First-principles data

Bi$_2$O$_2$S (bismuth oxysulfide) in P-3m1, neutral vacancy on the bismuth sublattice, 30 atoms per supercell
functional: GGA-PBEsol
average outward breathing displacement of the defect's nearest neighbours: 0.319 Å
displacement d$_{max}$ of the most displaced host atom: 0.410 Å

TaNbN$_2$ in P-6m2, neutral vacancy on the nitrogen sublattice, 36 atoms per supercell
functional: GGA-PBEsol
average outward breathing displacement of the defect's nearest neighbours: -0.008 Å
displacement d$_{max}$ of the most displaced host atom: 0.044 Å

WMoSe$_3$Te in P3m1, neutral molybdenum antisite on the tungsten site (next to 3 Se and 3 Te), 36 atoms per supercell
functional: rev-vdW-DF2
average outward breathing displacement of the defect's nearest neighbours: -0.005 Å
displacement d$_{max}$ of the most displaced host atom: 0.006 Å

In$_3$Ga$_3$P$_5$As in P3m1, neutral arsenic antisite on the gallium site (site 1 of 3), 36 atoms per supercell
functional: GGA-PBE
average outward breathing displacement of the defect's nearest neighbours: 0.109 Å
displacement d$_{max}$ of the most displaced host atom: 0.168 Å

cubic trivanadium silicide, neutral vacancy on the silicon sublattice, 32 atoms per supercell
functional: r²SCAN
average outward breathing displacement of the defect's nearest neighbours: 0.040 Å
displacement d$_{max}$ of the most displaced host atom: 0.050 Å

L10 NiZn in P4/mmm, neutral Ni vacancy, 32-atom cell
functional: GGA-PBE
average outward breathing displacement of the defect's nearest neighbours: -0.018 Å
displacement d$_{max}$ of the most displaced host atom: 0.056 Å

WMo$_3$S$_8$ in Pmm2, neutral vacancy on the sulfur sublattice (site 3 of 4), 24 atoms per supercell
functional: rev-vdW-DF2
average outward breathing displacement of the defect's nearest neighbours: -0.038 Å
displacement d$_{max}$ of the most displaced host atom: 0.047 Å

Ti4H5 in P-42m, neutral H vacancy (site 2 of 3), 36-atom cell
functional: GGA-PBE
average outward breathing displacement of the defect's nearest neighbours: -0.084 Å
displacement d$_{max}$ of the most displaced host atom: 0.091 Å

Ga3AlN3As in P3m1, neutral Ga vacancy (next to 4 N), 32-atom cell
functional: GGA-PBEsol
average outward breathing displacement of the defect's nearest neighbours: 0.140 Å
displacement d$_{max}$ of the most displaced host atom: 0.568 Å

CsAlO$_2$ (cesium aluminate) in Fd-3m, neutral vacancy on the cesium sublattice, 32 atoms per supercell
functional: DFT-LDA
average outward breathing displacement of the defect's nearest neighbours: -0.079 Å
displacement d$_{max}$ of the most displaced host atom: 0.447 Å

NbWTe4 in P-6m2, neutral Te vacancy (next to 3 Nb), 24-atom cell
functional: rev-vdW-DF2
average outward breathing displacement of the defect's nearest neighbours: 0.255 Å
displacement d$_{max}$ of the most displaced host atom: 0.433 Å

LiTi$_2$S$_4$ in Fd-3m, neutral vacancy on the titanium sublattice, 28 atoms per supercell
functional: GGA-PBEsol
average outward breathing displacement of the defect's nearest neighbours: 0.062 Å
displacement d$_{max}$ of the most displaced host atom: 0.205 Å

Zn$_2$GaAl$_3$O$_8$ in P1, neutral vacancy on the zinc sublattice (site 1 of 2), 28 atoms per supercell
functional: GGA-PBEsol
average outward breathing displacement of the defect's nearest neighbours: 0.095 Å
displacement d$_{max}$ of the most displaced host atom: 0.128 Å

Rb$_3$As$_5$O$_9$ in P31m, neutral vacancy on the rubidium sublattice, 34 atoms per supercell
functional: GGA-PBEsol
average outward breathing displacement of the defect's nearest neighbours: 0.088 Å
displacement d$_{max}$ of the most displaced host atom: 0.429 Å

GeSi5N8 in Pm, neutral N vacancy (site 1 of 8), 28-atom cell
functional: GGA-PBEsol
average outward breathing displacement of the defect's nearest neighbours: -0.088 Å
displacement d$_{max}$ of the most displaced host atom: 0.205 Å

WSSe in Pm, neutral vacancy on the sulfur sublattice (site 2 of 4), 24 atoms per supercell
functional: r²SCAN+D3(BJ)
average outward breathing displacement of the defect's nearest neighbours: -0.053 Å
displacement d$_{max}$ of the most displaced host atom: 0.087 Å